Simulation summary

According to ωB97M-V//ωB97X-D3(BJ), cleavage of the PO₂–Br bond in gas-phase PO₂Br (remark: not checked against measurements) has a bond dissociation energy at 0 K of 2.76 eV.